Crystal & Space group & System & Theory & Remark & Result \\
\hline
bare W(110) & - & reaction MoOCl4 → MoOCl3* + Cl* at a full inhibitor layer of trimethoxy(propyl)silane (bound by Si(nPr)(OMe)3 → SiC5H13O2* + CH2O* + ½ H2; 2.0 per nm²), 1.48 nm² cell & rev-vdW-DF2//r2SCAN+rVV10 & not checked against measurements; a product has no bond to the surface, and might desorb; the inhibitors move aside, over an unknown barrier & reaction energy with the products still adsorbed, referenced to the separated reactants -2.44 eV \\
3C-SiC & F-43m & Fe atom occupying a Si lattice site, q = -1, S = 5/2, without phonon–carrier scattering, n$_{def}$ = 1×10²⁰ cm⁻³ & r2SCAN + T-matrix and Boltzmann transport & this method missed its lab check on dopants that give free carriers; the defect's scattering is probably a little low; leaves out scattering by the defect's spin or reorientation & mean phonon-defect scattering rate τ⁻¹ at 2 THz from the force-constant perturbation V$_K$ alone 0.057 ns⁻¹; mean phonon-defect scattering rate τ⁻¹ at 3 THz from the force-constant perturbation V$_K$ alone 0.29 ns⁻¹; mean phonon-defect scattering rate τ⁻¹ at 4 THz from the force-constant perturbation V$_K$ alone 1.0 ns⁻¹; mean phonon-defect scattering rate τ⁻¹ at 6 THz from the force-constant perturbation V$_K$ alone 8.0 ns⁻¹; mean phonon-defect scattering rate τ⁻¹ at 8 THz from the force-constant perturbation V$_K$ alone 61 ns⁻¹; mean phonon-defect scattering rate τ⁻¹ at 12 THz from the force-constant perturbation V$_K$ alone 54 ns⁻¹ \\
low quartz (SiO$_2$) & - & N–N defect pair (N$_{\mathrm{O}}$–N$_{\mathrm{O}}$), charge +1, spin 1/2, about C1 symmetry, nucleus: Si with 3 O at 1.59 to 1.62 Å and 1 N at 1.87 Å, 1.87 Å from the atom with the most spin & PBEsol on HSE06 geometries & - & Voronoi spin population of the atom 0.010 electrons \\
Cu & Fm-3m & Ti-Cl pair (Ti on Cu's site and Cl on Cu's site), 108-site supercell, 2.35 Å apart, on lattice sites 2.53 Å apart, sharing 4 host neighbours & r²SCAN & this method missed its lab check on indium's pairs in Cu and Ag & binding energy of the complex (positive if association is favoured) 0.242 eV \\
unfunctionalized hexagonal La$_2$O$_3$(0001) & - & reaction La(HCOO)* + HCOOH(g) → La(HCOO)2* + H* (on O) at a top La atom (originally bonded to 6 O), 1.20 nm² slab cell & ωB97M-V//r2SCAN+rVV10 & not checked against measurements & ligand-uptake reaction energy -2.31 eV \\
gas-phase ion-pair formation e⁻ + SnMe3(CH2tBu) → SnMe2(CH2tBu)⁺ + CH3⁻ + e⁻ & - & - & ωB97M-V//ωB97X-D3(BJ) & not checked against measurements & thermochemical threshold E$_{th}$(0 K) 8.96 eV \\
gaseous FeO(OH)2 & - & name: dihydroxooxoiron & ωB97X-D3(BJ) & - & distance from the Fe centre to the nearest ligand O atom 1.586 Å; max. central atom-ligand distance d(Fe-O) 1.758 Å; O-Fe-O bond angle (min.) 109 degrees; maximum O–Fe–O valence angle 143 degrees \\
amorphous In-Ga-Zn oxide (In:Ga:Zn = 3:1:2) & - & O atom (bonded to 1 Ga and 3 Zn; 3.32 Å from the defect) at an O vacancy (charge 0; the missing O was bonded to 1 In, 1 Ga and 2 Zn; nearest metals In at 1.4 Å, Zn at 1.8 Å, Zn at 2.6 Å, Ga at 3.0 Å and Ga at 3.6 Å) & r²SCAN & not checked against measurements; a learned potential made the glass; with the core hole its sign may differ & initial-state oxygen 1s core-electron binding energy minus its mean value in the film without defects 0.62 eV; initial-state O 1s core-level shift (CLS) from the same atom's binding energy in the pristine structure -0.09 eV \\
formation of CH$_2$N* and an adsorbed hydrogen atom from CH$_2$NH* on silicon-terminated C49-type TiSi$_2$(021) (Miller indices for a < c < b) & - & - & RPBE//rev-vdW-DF2 & - & E$_a$,app (from the gas-phase reactant) -0.09 eV \\
homogeneous gas reaction IrF$_6$ + CH$_3$ → IrF$_5$ + CH$_3$F (abstraction route) & - & - & PBE0-D3(BJ)//ωB97X-D3(BJ) & the same calculation in ωB97M-V missed its lab check on transition metals' reaction enthalpies; a ground state's spin is unsure; strong spin-orbit coupling is left out & enthalpy of reaction at 298 K -125.6 kJ mol⁻¹ \\
gas-phase dissociative ionization e⁻ + InMe3(py) → InMe3 + pyridine⁺ + 2 e⁻ & - & py: pyridine & B2GP-PLYP-D3(BJ)//ωB97X-D3(BJ) & not checked against measurements & thermochemical threshold E$_{th}$(0 K) 9.91 eV \\
IrH(PF3)4 adsorbed on Ir(111) precovered with 5.0 P per nm² & - & 1.61 nm² cell & r2SCAN+rVV10//rev-vdW-DF2 & the same calculation in rev-vdW-DF2 missed its lab check on clean surfaces & ΔE$_{ads}$ (negative for stable adsorption) -0.78 eV \\